DFT results

According to LDA, CoIrRu4Si2 in P-4m2 (in the unit cell of Fe4IrCoSi2) has a D(E) averaged from about 0.2 eV below to about 0.2 eV above EF of 1.504 states/eV per atom, a spin polarization near the Fermi level of -27.60 % and a largest local magnetic moment (spin contribution) of 0.967 μ_B. At the HSE06 level, U2TlSe6 in Immm (+3.6% biaxial strain in the (001) plane, other dimensions held) shows a D(E) averaged from about 0.2 eV below to about 0.2 eV above EF of 0.092 states/eV per atom, a spin polarization near the Fermi level of 6.49 % and a largest local magnetic moment (spin contribution) of 1.939 μ_B. According to r2SCAN, ordered Ta0.25Nb0.75As0.5P0.5 in C2 has a D(E) averaged from about 0.2 eV below to about 0.2 eV above EF of 0.137 states/eV per atom. At the GAM level, Al4CoRh2Ir in R-3m shows a D(E) averaged from about 0.2 eV below to about 0.2 eV above EF of 0.413 states/eV per atom. According to LDA, Ti3Si5Ge in C2 (-2.25% uniaxial strain parallel to [100]) has a D(E) averaged from about 0.2 eV below to about 0.2 eV above EF of 0.422 states/eV per atom. At the OFR2 level, PbRu2La2Si in P4mm shows a D(E) averaged from about 0.2 eV below to about 0.2 eV above EF of 0.879 states/eV per atom. At the LDA level, Ti2V2Si2C in Cm (at 3 GPa) shows a D(E) averaged from about 0.2 eV below to about 0.2 eV above EF of 0.679 states/eV per atom. At the PBEsol level, Zn2V3 in I4/mmm (+0.5% uniaxial strain parallel to [110]) shows a D(E) averaged from about 0.2 eV below to about 0.2 eV above EF of 0.740 states/eV per atom, an E_strain of -0.047 meV/atom and an applied uniaxial stress (σ > 0 for tension) of -0.377 GPa.